DFT results

Compound  Space group  System  Theory  Remark  Surface energy σ [J m⁻²]
RbHgTlCl6  P312  (11-20) surface, 3.4 Å film  DFT (r2SCAN)  doubtful: it includes the strain energy of another functional's geometry  0.11
(10-11)-oriented GaAg2Ca4 surface  R-3m, no. 166  8.8 Å thick  hybrid DFT (HSE06)  doubtful: it includes the strain energy of another functional's geometry  0.63